First-principles data

crystal & symmetry & method & computed smallest direct gap [eV] & experiment \\
\hline
ordered ZnSe0.5Te0.5 & P3m1 & DFT (r2SCAN) & 1.042 & ZnSe0.5Te0.5 (alloy, F-43m): band gap = 2.12 eV \\
cubic PTO & - & DFT (r2SCAN) & 1.923 & - \\